Simulation summary

r²SCAN gives an O atom (neighbours Ga at 1.86 Å (which has 4 O), In at 2.22 Å (4 O), In at 2.25 Å (6 O); 2.78 Å from the defect) at an O vacancy (charge +1; the missing O was bonded to 2 In and 2 Zn; nearest metals In at 2.1 Å, Zn at 2.4 Å, In at 2.4 Å, Zn at 2.8 Å and Zn at 3.8 Å) in amorphous InGaZnO4 (remark: not checked against measurements; a learned potential made the glass; it may ionize in a larger cell; this form is never the stable one in HSE06) an A_iso(¹⁷O) of -123 MHz, a ¹⁷O hyperfine coupling A_xx (smallest-magnitude principal value) of -115 MHz, an intermediate-magnitude principal component of the oxygen-17 hyperfine interaction of -116 MHz and a principal value of A(¹⁷O) with the largest magnitude of -137 MHz.